First-principles data

Task: estimate the r²SCAN on r²SCAN+rVV10 geometries result for the reaction Sn-O + NH3 → Sn-NH2 + H-O of one molecule with one Sn-O bond in amorphous-phase SnO₂ (at one 2.01 Å bond picked for a low transition state, with the attacked Sn bonded to 6 O, and the leaving O to 3 Sn at angles of 132° and 138° to the bond) (remark: the same calculation in r2SCAN+rVV10 missed its lab check on reaction energies; a learned potential made the glass; other bonds change too; the search is unsure in glasses with a metal; the attacked bond doesn't fully break).
Answer: reaction energy relative to the gas-phase molecule and the pristine glass (negative = exothermic) -0.06 eV

Q: What does rev-vdW-DF2 give for the reaction Mo(CH3NCH2)* → Mo* + CH3NCH2* on Mo/Si-terminated tetragonal MoSi2(110) (remark: this method puts whole depositions too far uphill)?
A: The reaction energy relative to isolated adsorbed species, without coadsorbate interactions is -0.02 eV.

Q: What does RPBE//rev-vdW-DF2 give for Al(C₂H₅)Cl₂* dissociating to AlCl₂* + C₂H₅* on Al/Cu-terminated θ-CuAl₂ (101) (remark: this method puts whole depositions too far uphill)?
A: The reaction energy relative to isolated adsorbed species, without coadsorbate interactions is 0.10 eV.

Q: What does rev-vdW-DF2 give for H elimination from adsorbed SiHBr to adsorbed SiBr on Si-terminated ZrSi₂(021) (lattice axes c < a < b) (remark: not checked against measurements)?
A: The reaction energy relative to isolated adsorbed species, without coadsorbate interactions is -0.63 eV.

Q: What does rev-vdW-DF2 on r²SCAN+rVV10 geometries give for the reaction Si-N + H2S → Si-SH + H-N of one molecule with one Si-N bond in a-SiOCN containing 11 at.% H (Si₄₀O₄₀N₁₈C₁₀H₁₄ cell) (at one 1.74 Å bond picked for a low transition state, with the attacked Si bonded to 1 O, 1 N and 2 C, and the leaving N to 1 H and 2 Si at angles of 113° and 121° to the bond) (remark: the same calculation in r2SCAN+rVV10 missed its lab check on reaction energies; the glass is a bond-switching model; the attacked bond doesn't fully break)?
A: The reaction energy relative to the gas-phase molecule and the pristine glass (negative = exothermic) is 0.19 eV.

Q: What does r²SCAN+rVV10//rev-vdW-DF2 give for the loss of one N atom from adsorbed N₂O to the Ru(0001) surface, leaving NO* and N*, at a chlorine precoverage of 5.9 atoms per nm² (1.02 nm² cell) (remark: not checked against measurements)?
A: The reaction energy relative to isolated adsorbed species, without coadsorbate interactions is -2.01 eV.

Task: estimate the optB88-vdW//rev-vdW-DF2 result for the reaction Sc(N(CH3)2)2* → Sc(N(CH3)2)* + N(CH3)2* on Sc/Si-terminated ScSi(010) (axes c < a < b) (remark: this method puts whole depositions too far uphill).
Answer: reaction energy relative to isolated adsorbed species, without coadsorbate interactions 0.93 eV

Task: estimate the PBE0-D3(BJ) on r²SCAN+rVV10 geometries result for the reaction Al-O + HCl → Al-Cl + H-O of one molecule with one Al-O bond in amorphous Zr2Al2O7 (at one 1.83 Å bond picked for a low product, with the attacked Al bonded to 5 O, and the leaving O to 2 Al and 1 Zr at angles of 111° and 127° to the bond) (remark: the same calculation in r2SCAN+rVV10 missed its lab check on reaction energies; a learned potential made the glass; other bonds change too; the search is unsure in glasses with a metal; the molecule splits at another bond first; the attacked bond doesn't fully break).
Answer: reaction energy relative to the gas-phase molecule and the pristine glass (negative = exothermic) -0.32 eV

Q: What does r²SCAN+rVV10 give for the etch step H(g) → H (on the site's neighbour Ge), with the surface's Ge-Ge parted (the first reaction of H• near the Ge-Ge back bond of (*Ge)2GeF2; once the site has reacted with 1 F2) on (111)-oriented germanium in which every top surface atom carries one F atom (1.25 nm² cell) (remark: not checked against measurements; an adsorbed atom starts beneath the surface)?
A: The E(product) − E(separated reactants) is -1.31 eV.

Q: What does optB88-vdW//rev-vdW-DF2 give for the reaction Pt(MeCp)(CH3)3* + H* → Pt(CH3)3* + MeCpH* on Pt(111) (MeCpH: 1-methylcyclopentadiene) (remark: this method puts whole depositions too far uphill)?
A: The reaction energy relative to isolated adsorbed species, without coadsorbate interactions is -2.15 eV.

Q: What does PBE0-D3(BJ) on r²SCAN+rVV10 geometries give for the reaction Si-O + HBr → Si-Br + H-O of one molecule with one Si-O bond in a-SiOₓ (x = 1.75, Si₄₀O₇₀ model) (lowest found in a search over such bonds) (remark: the same calculation in r2SCAN+rVV10 missed its lab check on reaction energies; the glass is a bond-switching model)?
A: The reaction energy relative to the gas-phase molecule and the pristine glass (negative = exothermic) is -0.49 eV.

Q: What does RPBE//r²SCAN+rVV10 give for the reaction AlMe3 → AlMe2* + Me* (dissociative adsorption) on monoclinic-phase WO₃(001) with no adsorbates (1.08 nm² cell) (remark: not checked against measurements)?
A: The energy of the product relative to the separated reactants is 1.28 eV.